Simulation summary

formula	space group	system	method	remark	result
Ta4RuFe3	No. 123	-	PET-OMat-S (machine-learned potential)	-	elastic constant C44 71.31 GPa; Poisson's ratio (Hill average) 0.359; longitudinal speed of sound in a polycrystal 4.721 km/s; transverse speed of sound in a polycrystal 2.212 km/s; elastic Debye temperature 301.5 K
Y2W	No. 139	-	r2SCAN	-	formation energy 0.54 eV per atom
BaSr2AlO4F	I4/mcm	-2.4% biaxial strain in the (110) plane	r²SCAN+D3(BJ)-ATM	-	calculated smallest direct gap 5.200 eV
C4H2N10O7	No. 7	pressurized to 1.5 GPa	LDA	doubtful	hole mass (harmonic mean over directions) 2.954 m_e
CsGeSbCl6	No. 149	-	GW (G0W0@r²SCAN)	-	calculated band gap 4.97 eV
Ta4C3P	No. 166	-	PET-OMat-S (machine-learned potential)	-	formation energy -0.61 eV per atom
AuAgIn2	No. 156	pressurized to 4 GPa	r2SCAN	-	volume 20.1 Å³ per atom
Ti3CrGe4	No. 166	-	PBEsol	-	density of states within about 0.2 eV of the Fermi level 0.459 states/eV per atom; spin polarisation near the Fermi level 13.67 %; largest spin moment on one atom 2.075 μB
InBSb2	No. 156	-	RPA@r²SCAN	-	formation energy 0.29 eV per atom
Mg2PbBe2Te5	No. 160	-	PET-MAD-S 1.6 (machine-learned potential)	-	formation energy -0.58 eV per atom
C2H9N4Te4P	No. 9	-	rVV10	-	calculated band gap 0.90 eV
zinc-blende HgTe	-	(110)-plane biaxial strain: -3%	LDA	-	energy relative to the unstrained cell 13.70 meV/atom; mean in-plane stress, positive in tension -2.165 GPa